DFT results

Compound  Symmetry  Functional  Permittivity at 633 nm (ε1)  Permittivity at 633 nm (ε2)
orthorhombic Rh$_2$LaB$_2$  Fddd  r²SCAN  9.5  13
Sc6NiCu5  Cmmm  r²SCAN  -2.3  6.6
tetragonal AgBa$_2$O$_2$Cl$_2$  I4/mmm  r²SCAN  3.5  0.86
orthorhombic Mo$_4$VTi$_3$  Immm  r²SCAN  -5.0  27
Ca2Pd15Ag2  R-3m  r²SCAN  -9.4  16
hexagonal Rh$_6$SrGeSb$_3$  P-6m2  r²SCAN  4.4  20
orthorhombic In$_2$Au$_8$Mg  Immm  r²SCAN  -16  9.7
AgPd2Te4  Fd-3m  r2SCAN+rVV10  -1.5  14
ScHfRhIr  F-43m  r²SCAN  -2.6  9.0
monoclinic Ga$_4$Y$_3$Ge$_2$  C2/m  r²SCAN  5.3  24
orthorhombic Ga$_4$Pt$_5$Sr$_2$  Fmmm  r²SCAN  -7.4  12
orthorhombic Au$_5$Ca$_6$P  Cmmm  r²SCAN  -7.3  11
cubic GaNiCoCr  F-43m  r²SCAN  16  32
rhombohedral AgNaCl$_3$  R-3c  r²SCAN  0.79  2.5
tetragonal Au$_5$Ag$_4$Mg  P4/mmm  r²SCAN  -17  6.2
hexagonal SnInNb$_4$C$_2$  P-6m2  r²SCAN  4.7  17
tetragonal Mn$_2$Zr$_3$Mg  P4/mmm  r²SCAN  -4.3  20
tetragonal SnNi$_{12}$Ti$_3$  P4/mmm  r²SCAN  -7.2  39
hexagonal Ga$_2$RuSc$_6$  P-62m  r²SCAN  -1.1  13
tetragonal Zn$_4$Au$_3$MgBa$_2$  P-4m2  r²SCAN  -13  15
tetragonal AlSc$_2$La  P4/mmm  r²SCAN  -7.1  23
tetragonal MgLa$_4$  I4/mmm  r²SCAN  -7.8  22
hexagonal Ga$_{11}$Zn  P6/mmm  r²SCAN  -59  16
rhombohedral CdHg$_4$MgLi$_2$  R-3m  r²SCAN  -20  13
orthorhombic In$_2$PtZr  Cmcm  r²SCAN  2.5  24
monoclinic AlZn$_{11}$Ba  C2/m  r²SCAN  -24  40
orthorhombic MoTaTe$_4$  Pmn2$_1$  r2SCAN+rVV10  7.6  11
monoclinic AgMg$_{11}$La  C2/m  r²SCAN  -21  18
orthorhombic W$_2$CaB$_6$  Immm  r²SCAN  1.6  15
tetragonal CoZr$_2$  I4/mcm  r²SCAN  -3.9  26
orthorhombic PtRhLa$_2$  Amm2  r²SCAN  5.7  22
tetragonal Pd$_5$TaAs  P4/mmm  r²SCAN  5.1  34